First-principles data

Compound; Symmetry; Method; Remark; Result
tetragonal MnV3P2; I4mm, No. 107; r2SCAN+SOC; -; net spin moment 0.66 μ_B/atom
Cd2PbS2Te; Imm2; DFT-PBEsol; doubtful: it relaxed to a cell whose proportions differ from the given one's by over 8%; average electron effective mass 0.31 m0